Calculated properties

At the DFT-PBEsol level, GeSi3Sn4 (R3m) shows a shear modulus (Hill average) of 21.32 GPa, a Young's modulus (Hill average) of 56.25 GPa, an elastic constant C11 of 75.12 GPa, an elastic constant C12 of 42.47 GPa, an elastic constant C13 of 32.03 GPa and an elastic constant C33 of 105.0 GPa.
At the DFT-r2SCAN level, Ti3W4 (R3m) shows a resistivity at 300 K of 32.5 μΩ cm.
According to DFT-r2SCAN, BMg3N3 (P4/mmm) (-1.2% [001] uniaxial strain) has an energy relative to the unstrained cell of 1.321 meV/atom and a uniaxial stress, positive in tension of -3.310 GPa.
According to r²SCAN+rVV10, CrGeTe3 (R-3) has a formation energy of -0.30 eV per atom.